First-principles data

H_i in a-InGaZnO4 (quench rate 270 K/ps), site-averaged value by HISS + transition-state theory with r2SCAN prefactors (remark: a learned potential made the glass; not checked against measurements; in r2SCAN it would probably ionise first at some sites) → base-10 logarithm of the transition-state-theory rate (per second) of the lowest-barrier H hop between metal neighbors, q = -1, 100 °C 1.3, base-10 logarithm of the transition-state-theory rate (per second) of the lowest-barrier H hop between metal neighbors, q = -1, 250 °C 4.7, base-10 logarithm of the transition-state-theory rate (per second) of the lowest-barrier H hop between metal neighbors, q = -1, 400 °C 6.6
oxygen vacancy in amorphous In2O3, site-averaged value by DD-PBE0 + transition-state theory with r2SCAN prefactors (remark: a learned potential made the glass; not checked against measurements; only 4 of 28 sites gave a value; in r2SCAN it would probably ionise first at most sites; a larger cell would probably lower r2SCAN's barrier at most sites) → log10 of the vacancy hop rate (s⁻¹), lowest-barrier hop, charge state 0, 100 °C -10.1, log10 of the vacancy hop rate (s⁻¹), lowest-barrier hop, charge state 0, 250 °C -3.4, log10 of the vacancy hop rate (s⁻¹), lowest-barrier hop, charge state 0, 400 °C 0.3
H_i in a-In-Ga-Zn-O (In:Ga:Zn = 1:2:1), site-averaged value by HSE06 (relaxed in HSE06) + transition-state theory with r2SCAN prefactors (remark: a learned potential made the glass; not checked against measurements; only 14 of 32 sites gave a value; in r2SCAN it would probably ionise first at some sites; a larger cell would probably lower r2SCAN's barrier at some sites) → log10(k/s⁻¹) for the lowest-barrier M–H → hydroxyl conversion at 100 °C, q = -1 -1.8, log10(k/s⁻¹) for the lowest-barrier M–H → hydroxyl conversion at 250 °C, q = -1 2.5, log10(k/s⁻¹) for the lowest-barrier M–H → hydroxyl conversion at 400 °C, q = -1 4.9
interstitial H2 molecule in a-InGaZnO of composition In:Ga:Zn = 3:2:1, averaged over void-adjacent sites by DD-PBE0 + transition-state theory with r2SCAN prefactors (remark: a learned potential made the glass; not checked against measurements) → log10 of the per-second rate, lowest barrier, for H2 → metal-site H + hydroxyl at charge 0 and 100 °C 5.3, log10 of the per-second rate, lowest barrier, for H2 → metal-site H + hydroxyl at charge 0 and 250 °C 7.3, log10 of the per-second rate, lowest barrier, for H2 → metal-site H + hydroxyl at charge 0 and 400 °C 8.3
O vacancy holding two H in amorphous Ga-Zn oxide (Ga:Zn = 1:5), site-averaged value by r2SCAN + transition-state theory (remark: a learned potential made the glass; not checked against measurements) → log10 hop frequency per second over the lowest barrier taking two H bonded to metals to H2, charge 0, 100 °C -8.8, log10 hop frequency per second over the lowest barrier taking two H bonded to metals to H2, charge 0, 250 °C -2.4, log10 hop frequency per second over the lowest barrier taking two H bonded to metals to H2, charge 0, 400 °C 1.2
O vacancy holding one H in amorphous Ga-Zn oxide (Ga:Zn = 2:1), site-averaged value by HSE06 (relaxed in HSE06) + transition-state theory with r2SCAN prefactors (remark: a learned potential made the glass; not checked against measurements) → log10(k/s⁻¹) for the lowest-barrier M–H → hydroxyl conversion at 100 °C, q = +1 -3.9, log10(k/s⁻¹) for the lowest-barrier M–H → hydroxyl conversion at 250 °C, q = +1 0.9, log10(k/s⁻¹) for the lowest-barrier M–H → hydroxyl conversion at 400 °C, q = +1 3.6
two H at a single O vacancy site in amorphous In Ga Zn oxide with In, Ga and Zn in the atomic ratio 2:1:3, site-averaged value by HSE06 + transition-state theory with r2SCAN prefactors (remark: a learned potential made the glass; not checked against measurements; a larger cell would probably lower r2SCAN's barrier at some sites) → common logarithm of the lowest-barrier rate per second for one of two metal-bound H moving to form a hydroxyl, the other H staying on metal, q = 0, 100 °C -0.7, common logarithm of the lowest-barrier rate per second for one of two metal-bound H moving to form a hydroxyl, the other H staying on metal, q = 0, 250 °C 3.2, common logarithm of the lowest-barrier rate per second for one of two metal-bound H moving to form a hydroxyl, the other H staying on metal, q = 0, 400 °C 5.4
interstitial H in amorphous In-Ga oxide (In:Ga = 2:1), mean over sites by HISS + transition-state theory with r2SCAN prefactors (remark: a learned potential made the glass; not checked against measurements; in r2SCAN it would probably ionise first at some sites) → base-10 logarithm of the transition-state-theory rate (per second) of the lowest-barrier H hop between metal neighbors, q = -1, 100 °C 1.9, base-10 logarithm of the transition-state-theory rate (per second) of the lowest-barrier H hop between metal neighbors, q = -1, 250 °C 5.1, base-10 logarithm of the transition-state-theory rate (per second) of the lowest-barrier H hop between metal neighbors, q = -1, 400 °C 6.9
an O vacancy in amorphous In-Ga-Zn oxide (In:Ga:Zn = 2:1:2), mean over sites by DD-PBE0 + transition-state theory with r2SCAN prefactors (remark: a learned potential made the glass; not checked against measurements; in r2SCAN it would probably ionise first at most sites; a larger cell would probably lower r2SCAN's barrier at most sites) → log10 of the vacancy hop rate (s⁻¹), lowest-barrier hop, charge state 0, 100 °C -13.8, log10 of the vacancy hop rate (s⁻¹), lowest-barrier hop, charge state 0, 250 °C -5.8, log10 of the vacancy hop rate (s⁻¹), lowest-barrier hop, charge state 0, 400 °C -1.3
hydrogen interstitial (H_i) in amorphous In-Zn oxide with In:Zn = 1:1, site-averaged value by HSE06 + transition-state theory with r2SCAN prefactors (remark: a learned potential made the glass; not checked against measurements; only 6 of 28 sites gave a value; in r2SCAN it would probably ionise first at some sites; a larger cell would probably lower r2SCAN's barrier at most sites) → log10(k/s⁻¹) for the lowest-barrier M–H → hydroxyl conversion at 100 °C, q = -1 2.2, log10(k/s⁻¹) for the lowest-barrier M–H → hydroxyl conversion at 250 °C, q = -1 5.3, log10(k/s⁻¹) for the lowest-barrier M–H → hydroxyl conversion at 400 °C, q = -1 7.0
interstitial H in amorphous Ga-Zn oxide (Ga:Zn = 5:1), mean over sites by HSE06 + transition-state theory with r2SCAN prefactors (remark: a learned potential made the glass; not checked against measurements) → base-10 logarithm of the transition-state-theory rate (per second) of the lowest-barrier H hop between metal neighbors, q = -1, 100 °C 2.3, base-10 logarithm of the transition-state-theory rate (per second) of the lowest-barrier H hop between metal neighbors, q = -1, 250 °C 5.4, base-10 logarithm of the transition-state-theory rate (per second) of the lowest-barrier H hop between metal neighbors, q = -1, 400 °C 7.1
O vacancy holding one H in amorphous Ga-Zn oxide (Ga:Zn = 1:2), site-averaged value by HSE06 (relaxed in HSE06) + transition-state theory with r2SCAN prefactors (remark: a learned potential made the glass; not checked against measurements) → base-10 logarithm of the transition-state-theory rate (per second) of the lowest-barrier H hop between metal neighbors, q = +1, 100 °C -11.2, base-10 logarithm of the transition-state-theory rate (per second) of the lowest-barrier H hop between metal neighbors, q = +1, 250 °C -4.1, base-10 logarithm of the transition-state-theory rate (per second) of the lowest-barrier H hop between metal neighbors, q = +1, 400 °C -0.2
two H at a single O vacancy site in amorphous In Ga Zn oxide with In, Ga and Zn in the atomic ratio 3:1:1, site-averaged value by HSE06 + transition-state theory with r2SCAN prefactors (remark: a learned potential made the glass; not checked against measurements) → base-10 logarithm of the transition-state-theory rate (per second) of the lowest-barrier H hop between metal neighbors, q = 0, 100 °C 5.1, base-10 logarithm of the transition-state-theory rate (per second) of the lowest-barrier H hop between metal neighbors, q = 0, 250 °C 7.3, base-10 logarithm of the transition-state-theory rate (per second) of the lowest-barrier H hop between metal neighbors, q = 0, 400 °C 8.6
interstitial H in amorphous Ga2O3, mean over sites by DD-PBE0 + transition-state theory with r2SCAN prefactors (remark: a learned potential made the glass; not checked against measurements) → log₁₀ Γ (Γ in s⁻¹), minimum-barrier O-to-O proton hop, charge +1, T = 100 °C 4.4, log₁₀ Γ (Γ in s⁻¹), minimum-barrier O-to-O proton hop, charge +1, T = 250 °C 6.9, log₁₀ Γ (Γ in s⁻¹), minimum-barrier O-to-O proton hop, charge +1, T = 400 °C 8.2
an O vacancy in amorphous In-Ga-Zn oxide (In:Ga:Zn = 5:1:3), mean over sites by DD-PBE0 + transition-state theory with r2SCAN prefactors (remark: a learned potential made the glass; not checked against measurements; in r2SCAN it would probably ionise first at most sites; a larger cell would probably lower r2SCAN's barrier at most sites) → log10 of the vacancy hop rate (s⁻¹), lowest-barrier hop, charge state 0, 100 °C -10.4, log10 of the vacancy hop rate (s⁻¹), lowest-barrier hop, charge state 0, 250 °C -3.5, log10 of the vacancy hop rate (s⁻¹), lowest-barrier hop, charge state 0, 400 °C 0.4
an O vacancy holding one H in amorphous In-Ga-Zn oxide (In:Ga:Zn = 1:4:1), mean over sites by DD-PBE0 + transition-state theory with r2SCAN prefactors (remark: a learned potential made the glass; not checked against measurements) → log10(k/s⁻¹) for the lowest-barrier M–H → hydroxyl conversion at 100 °C, q = +1 -4.4, log10(k/s⁻¹) for the lowest-barrier M–H → hydroxyl conversion at 250 °C, q = +1 0.6, log10(k/s⁻¹) for the lowest-barrier M–H → hydroxyl conversion at 400 °C, q = +1 3.4
H_i in a-In-Ga-Zn-O (In:Ga:Zn = 2:2:1), site-averaged value by HSE06 (relaxed in HSE06) + transition-state theory with r2SCAN prefactors (remark: a learned potential made the glass; not checked against measurements) → log₁₀ Γ (Γ in s⁻¹), minimum-barrier O-to-O proton hop, charge +1, T = 100 °C 5.1, log₁₀ Γ (Γ in s⁻¹), minimum-barrier O-to-O proton hop, charge +1, T = 250 °C 7.2, log₁₀ Γ (Γ in s⁻¹), minimum-barrier O-to-O proton hop, charge +1, T = 400 °C 8.6
O vacancy holding one H in amorphous In-Ga oxide (In:Ga = 1:5), site-averaged value by HISS + transition-state theory with r2SCAN prefactors (remark: a learned potential made the glass; not checked against measurements) → log10(k/s⁻¹) for the lowest-barrier M–H → hydroxyl conversion at 100 °C, q = +1 -6.8, log10(k/s⁻¹) for the lowest-barrier M–H → hydroxyl conversion at 250 °C, q = +1 -1.1, log10(k/s⁻¹) for the lowest-barrier M–H → hydroxyl conversion at 400 °C, q = +1 2.1
an O vacancy in amorphous In-Ga-Zn oxide (In:Ga:Zn = 3:1:2), mean over sites by HSE06 + transition-state theory with r2SCAN prefactors (remark: a learned potential made the glass; not checked against measurements) → log10 of the vacancy hop rate (s⁻¹), lowest-barrier hop, charge state +2, 100 °C 4.1, log10 of the vacancy hop rate (s⁻¹), lowest-barrier hop, charge state +2, 250 °C 6.6, log10 of the vacancy hop rate (s⁻¹), lowest-barrier hop, charge state +2, 400 °C 8.0
two H at a single O vacancy site in amorphous In Ga Zn oxide with In, Ga and Zn in the atomic ratio 1:3:2, site-averaged value by HISS + transition-state theory with r2SCAN prefactors (remark: a learned potential made the glass; not checked against measurements) → log10 hop frequency per second over the lowest barrier taking two H bonded to metals to H2, charge 0, 100 °C -7.2, log10 hop frequency per second over the lowest barrier taking two H bonded to metals to H2, charge 0, 250 °C -1.2, log10 hop frequency per second over the lowest barrier taking two H bonded to metals to H2, charge 0, 400 °C 2.1
two H at a single O vacancy site in amorphous In Ga Zn oxide with In, Ga and Zn in the atomic ratio 4:2:3, site-averaged value by HSE06 (relaxed in HSE06) + transition-state theory with r2SCAN prefactors (remark: a learned potential made the glass; not checked against measurements; in r2SCAN it would probably ionise first at some sites) → base-10 logarithm of the transition-state-theory rate (per second) of the lowest-barrier H hop between metal neighbors, q = 0, 100 °C 4.4, base-10 logarithm of the transition-state-theory rate (per second) of the lowest-barrier H hop between metal neighbors, q = 0, 250 °C 6.9, base-10 logarithm of the transition-state-theory rate (per second) of the lowest-barrier H hop between metal neighbors, q = 0, 400 °C 7.8